First-principles data

HfTi4C2N3 [R3m], S substituting for C (next to 6 Ti), 1 in 8 / DFT-PBEsol / ΔE_sub 0.1 eV
CdHgSeTe [P3m1], P substituting for Se (site 1 of 3), 1 in 9 / hybrid DFT (HSE06) / ΔE_sub 1.7 eV
In3AlN3As [Pm, No. 6], Te_{As}, sublattice concentration 1/4 / MACE-MPA-0 (machine-learned potential) / ΔE_sub 0.4 eV
MgCd3Hg3S7 [P1, No. 1], Sb_{Hg} (site 1 of 3), sublattice concentration 1/6 / DFT-PBEsol / ΔE_sub 1.4 eV